{"formula": "ScV4Cu3O12", "sg": "C2/m", "xc": "PBE+U", "largest spin moment on one atom [μB]": 1.340}
{"formula": "rhombohedral LiCuPO4", "sg": "R-3", "xc": "PBE", "remark": "not the ground state", "largest spin moment on one atom [μB]": 0.536}
{"formula": "orthorhombic CuInF4", "sg": "Cmmm", "case": "shear strain of +3.6% between the [010] and [100] directions", "xc": "PBE+U", "largest spin moment on one atom [μB]": 0.131}
{"formula": "orthorhombic Sr4Ni6MoO16", "sg": "Fmm2", "xc": "PBE+U", "largest spin moment on one atom [μB]": 2.040}